DFT results

We ran r²SCAN on the recoil ejection of H from the surface of Si(111) with an on-top H monolayer (one per top Si) plus an additional 0.9 HF per nm² (H bonded to 1 surface Si atom and 0.69 Å lower than the highest atom, initial velocity along the outward normal, 1.15 nm² supercell, T = 0 K) (remark: Bader's method divides the host's own bonds unreliably) and found that its pre-recoil average Bader net charge of the silicon atoms bonded to it is 0.69 e.